1. ScNbO2 (P21/m), (001) surface: r2SCAN r2SCAN energy change on adsorption of H2 without dissociation -0.72 eV
2. HfTe3 (P21/m): vdW-DF-cx formation energy per atom -0.64 eV per atom
3. cubic PbSn (F-43m): r²SCAN+rVV10 shear modulus 16 GPa, Young modulus 41 GPa
4. K2Zn2Mo3O12 (P21/c), neutral Zn vacancy, Zn-rich: r²SCAN+U formation energy E_f 6.08 eV